DFT results

Task: estimate the DFT (LDA) result for Co₃IrMn₄Si₄ (No. 6).
Answer: mean Co–neighbor distance (4 nearest neighbors) 2.234 angstrom and mean Ir–neighbor distance (4 nearest neighbors) 2.330 angstrom